Calculated properties

Calculations on NaPuMo₂O₈ (I4̄, tetragonal) with r²SCAN+U yield a volume of 13.3 Å³/atom.